First-principles data

Task: estimate the LDA result for the (001) surface of WCr in P4/nmm (12.0 Å film).
Answer: DOS near EF (about ±0.2 eV) 1.059 states/eV per atom

Q: What does r2SCAN give for tetragonal SrMg2InGe in I4mm?
A: The DOS near EF (about ±0.2 eV) is 0.243 states/eV per atom.